Calculated properties

compound, symmetry, case, functional, remark, result
alpha-germanium(II) telluride, -, Ge-site Hf, HSE, -, "nearest-neighbour Hf–Te distance, charge state +2 2.90 Å; off-center displacement of Hf (charge state +2) 0.43 Å"
Hf on Mo's site beside a vacancy of Te in free-standing monolayer 2H-MoTe2, -, -, HSE, "such sites, shapes and spins missed their lab check", nearest-neighbour Hf–Te distance in charge state -1 2.79 Å; Bader charge on Hf (q = -1) 1.61 e; nearest-neighbour Hf–Te distance in charge state -2 2.81 Å; Bader charge on Hf (q = -2) 1.63 e
rhombohedral Sb2Te3, R-3m, Hf on Sb's site, DD-RSH-CAM, -, "nearest-neighbour Hf–Te distance, charge state +1 2.90 Å; off-center displacement of Hf (charge state +1) 0.21 Å"